Compound; Case; Functional; Remark; Electron-impact ionisation rate coefficient for Maxwellian electrons at kT = 2 eV [m³/s]; Electron-impact ionisation rate coefficient for Maxwellian electrons at kT = 3 eV [m³/s]; Electron-impact ionisation rate coefficient for Maxwellian electrons at kT = 5 eV [m³/s]; Electron-impact ionisation rate coefficient for Maxwellian electrons at kT = 10 eV [m³/s]
gaseous ZrHCl3; name: trichlorohydridozirconium; binary-encounter-Bethe (BEB) theory on Hartree-Fock orbitals with an ωB97M-V threshold; "not checked against measurements; Hartree-Fock's electronic state may differ from DFT's"; 1.6e-16; 1.9e-15; 1.5e-14; 8.7e-14
gaseous SnEtCl; name: chloro(ethyl)tin; binary-encounter-Bethe (BEB) theory on Hartree-Fock orbitals with an ωB97M-V threshold; not checked against measurements; 5.7e-16; 3.9e-15; 2.2e-14; 1e-13